{"formula": "rhombohedral NdAlO3(11-20)/orthorhombic Rh2O3(001), lattice match 4", "xc": "r2SCAN+rVV10", "work of separation [J/m^2]": 2.25, "shortest interatomic distance across the interface [angstrom]": 1.82, "interfacial dipole [eV]": -0.661}
{"formula": "cubic NiAl(110)/monoclinic Ga2O3(100) interface", "xc": "r2SCAN+rVV10 with HSE06 band edges", "remark": "this method failed a lab check: a barrier's change between two metals on one substrate", "electron barrier height [eV]": 0.0926, "hole barrier height [eV]": 4.08}
{"formula": "Fm-3m Ni(111) on P42/mnm TaO2(100)", "xc": "r2SCAN+rVV10", "work of separation [J/m^2]": 1.98, "shortest interatomic distance across the interface [angstrom]": 1.98, "Φ(film) − Φ(substrate) [eV]": 0.362}
{"formula": "Y2O3", "sg": "R-3c", "xc": "r2SCAN meta-GGA", "shear modulus of elasticity [GPa]": 67, "Young modulus [GPa]": 174, "lab value": "Y2O3 (Ia-3): shear modulus = 67 GPa, Young's modulus = 170 GPa (ceramic)"}
{"formula": "cubic KMgF3(100)/tetragonal Ba2SnO4(001)", "xc": "r2SCAN+rVV10", "work of separation [J/m^2]": 2.06, "shortest interatomic distance across the interface [angstrom]": 1.96, "interfacial dipole [eV]": 0.782}
{"formula": "hexagonal Ti(0001)/zinc-blende AlSb(111)B", "xc": "r2SCAN+rVV10", "remark": "this method failed a lab check: work of separation", "work of separation [J/m^2]": 3.01}
{"formula": "Y2ScAlO6", "sg": "P4_2", "xc": "r2SCAN meta-GGA", "formation energy per atom [eV atom⁻¹]": -3.67}
{"formula": "tetragonal Ba2Nb5O9(001)/cubic NaBr(100)", "xc": "r2SCAN+rVV10", "shortest interatomic distance across the interface [angstrom]": 2.72, "interfacial dipole [eV]": -1.01}
{"formula": "rhombohedral MgTiO3(10-14)/orthorhombic K2S3(100) junction", "xc": "r2SCAN+rVV10 with HSE06 band edges", "valence band lineup (film measured from the substrate) [eV]": -2.54, "conduction band lineup (film measured from the substrate) [eV]": 0.356}
{"formula": "Hf3Zr3Os2", "sg": "P4/mmm", "xc": "r2SCAN meta-GGA", "magnetic moment [μB per atom]": 0.00}
{"formula": "cubic NaCl(110)/monoclinic MgV2O6(001) junction", "xc": "r2SCAN+rVV10 with HSE06 band edges", "valence band lineup (film measured from the substrate) [eV]": -0.253, "conduction band lineup (film measured from the substrate) [eV]": 2.45}
{"formula": "orthorhombic CsO(011)/tetragonal InGaAs2(112) [zincblende (110)] junction", "xc": "r2SCAN+rVV10 with HSE06 band edges", "valence band lineup (film measured from the substrate) [eV]": 0.350, "conduction band lineup (film measured from the substrate) [eV]": 3.02}
{"formula": "fcc Rh(100)/cubic CaO(100) interface", "xc": "r2SCAN+rVV10 with HSE06 band edges", "remark": "this method failed a lab check: a barrier's change between two metals on one substrate", "electron barrier height [eV]": 2.52, "hole barrier height [eV]": 2.79}
{"formula": "Fm-3m ScSb(100) on F-43m ZnS(110)", "xc": "r2SCAN+rVV10", "remark": "this method failed a lab check: work of separation", "work of separation [J/m^2]": 0.384}
{"formula": "Fe5Co4Al", "sg": "P4/mmm", "xc": "r2SCAN meta-GGA", "magnetic moment [μB per atom]": 0.00}
{"formula": "V(110)/polar orthorhombic hafnia-type HfO2(210)", "xc": "r2SCAN+rVV10", "remark": "this method failed a lab check: a work of adhesion's change between two substrates", "work of separation [J/m^2]": 2.16, "work of adhesion (lesser of the work of separation and twice the metal surface energy) [J/m^2]": 2.16, "Young's contact angle [°]": 105}
{"formula": "fcc Pt(100)/cubic CsPbCl3(100) interface", "xc": "r2SCAN+rVV10 with HSE06 band edges", "remark": "this method failed a lab check: a barrier's change between two metals on one substrate", "hole barrier height [eV]": 0.115}
{"formula": "fcc Cu(100)/cubic Y2Ti2O7(100) interface", "xc": "r2SCAN+rVV10 with HSE06 band edges", "remark": "this method failed a lab check: a barrier's change between two metals on one substrate", "electron barrier height [eV]": 1.36, "hole barrier height [eV]": 3.15}
{"formula": "δ-Ni2Si(100)/cubic BAs(110) interface", "xc": "r2SCAN+rVV10 with HSE06 band edges", "remark": "this method failed a lab check: a barrier's change between two metals on one substrate", "electron barrier height [eV]": 1.34, "hole barrier height [eV]": 0.412}
{"formula": "cubic CaO(100)/apatite Ca5P3O12F(11-20)", "xc": "r2SCAN+rVV10", "work of separation [J/m^2]": 0.682, "shortest interatomic distance across the interface [angstrom]": 2.22, "interfacial dipole [eV]": 0.108}
{"formula": "cubic BaNbO3(100)/tetragonal CuAl2(110)", "xc": "r2SCAN+rVV10", "work of separation [J/m^2]": 1.62, "shortest interatomic distance across the interface [angstrom]": 1.85, "Φ(film) − Φ(substrate) [eV]": -1.96}
{"formula": "hexagonal Co(0001)/tetragonal BaNb7O9(001)", "xc": "r2SCAN+rVV10", "work of separation [J/m^2]": 1.38, "shortest interatomic distance across the interface [angstrom]": 2.70, "Φ(film) − Φ(substrate) [eV]": 2.05}
{"formula": "junction between Ge0.40625Si0.59375 and Si (substrate: Si0.875Ge0.125(001))", "xc": "HSE06 + spin-orbit coupling", "conduction band lineup (second layer measured from the first layer) [eV]": -0.215, "valence band lineup (first layer measured from the second layer) [eV]": 0.371, "calculated energy gap of the first layer [eV]": 0.892, "calculated energy gap of the second layer [eV]": 1.05}
{"formula": "cubic NaF(100)/cubic RbCl(100)", "xc": "r2SCAN+rVV10", "work of separation [J/m^2]": 0.215, "shortest interatomic distance across the interface [angstrom]": 3.10, "interfacial dipole [eV]": 0.416}
{"formula": "NaLa2CuGa2Ta2O12", "sg": "P4_2/n", "xc": "HSE06 hybrid DFT", "calculated minimum direct energy gap [eV]": 2.88, "calculated Eg (with SOC) [eV]": 2.81}
{"formula": "trigonal SiO2(01-11)/orthorhombic ScAlN2(110) [wurtzite (10-10)]", "xc": "r2SCAN+rVV10", "work of separation [J/m^2]": 2.00, "shortest interatomic distance across the interface [angstrom]": 1.70, "interfacial dipole [eV]": 0.718}
{"formula": "InGeSbO6", "sg": "P321", "xc": "r2SCAN+rVV10", "atomic volume [Å³ per atom]": 11.1}
{"formula": "PtS2/SiH bilayer", "xc": "r2SCAN+rVV10 with HSE06 band edges", "conduction band lineup (top layer measured from the bottom layer) [eV]": -1.64}
{"formula": "orthorhombic BaPd(010)/cubic TiW(110) [bcc (110)], lattice match 2", "xc": "r2SCAN+rVV10", "work of separation [J/m^2]": 1.85, "shortest interatomic distance across the interface [angstrom]": 2.46, "Φ(film) − Φ(substrate) [eV]": -2.59}
{"formula": "Rh(001)/KBr(110)", "xc": "r2SCAN+rVV10", "remark": "this method failed a lab check: a work of adhesion's change between two substrates", "work of separation [J/m^2]": 0.720, "work of adhesion (lesser of the work of separation and twice the metal surface energy) [J/m^2]": 0.715, "Young's contact angle [°]": 140}
{"formula": "monoclinic LaNbO4(110)/rhombohedral MgCN2(01-12) junction", "xc": "r2SCAN+rVV10 with HSE06 band edges", "valence band lineup (film measured from the substrate) [eV]": -0.268, "conduction band lineup (film measured from the substrate) [eV]": -0.0335}
{"formula": "Ta3O", "sg": "C2/m", "xc": "r2SCAN meta-GGA", "magnetic moment [μB per atom]": 0.00}